First-principles data

DFT (LDA) predicts that Ca-substituted wurtzite Zn0.67Mg0.33O (16.7% cation-site substitution) (unstressed, one Zn24Mg16Ca8O48 SQS, uniform polarity inversion across the flat-layer hexagonal state) (remark: the same calculation in r2SCAN+rVV10 missed its lab check; probably an upper bound; real films switch at far lower fields) has an intrinsic coercive field from the path's steepest slope (forward) of 6.5 MV/cm and an intrinsic coercive field from the path's steepest slope (backward) of 7.3 MV/cm. DFT-r2SCAN predicts that wurtzite AlN co-doped with Ca (8.33% of cation sites) and Zr (8.33% of cation sites) ((0001) epitaxial film, biaxial strain of 0%, alloy modelled by one Al40Ca4Zr4N48 SQS, spatially uniform P reversal passing through hexagonal BN-like layers) (remark: the same calculation in r2SCAN+rVV10 missed its lab check; real films switch at far lower fields) has an intrinsic coercive field from the path's steepest slope (forward) of 31.2 MV/cm and an intrinsic coercive field from the path's steepest slope (backward) of 30.0 MV/cm.